First-principles data

## cyclo[C(CH<sub>2</sub>CH<sub>2</sub>)CH(O)CHCHCHCH](ads) + O(ads) → cyclo[C(CH<sub>2</sub>CH)CH(O)CHCHCHCH](ads) + OH(ads) on Ru(10-11)
harmonic transition-state theory on rev-vdW-DF2 results
remark: this method missed its lab check on barriers
log10 of the forward rate constant in s⁻¹ (200 °C, per site at unit coverages): 0.7
log10 of the forward rate constant in s⁻¹ (300 °C, per site at unit coverages): 2.9
log10 of the forward rate constant in s⁻¹ (400 °C, per site at unit coverages): 4.4
log10 of the backward rate constant in s⁻¹ (300 °C, per site at unit coverages): 4.5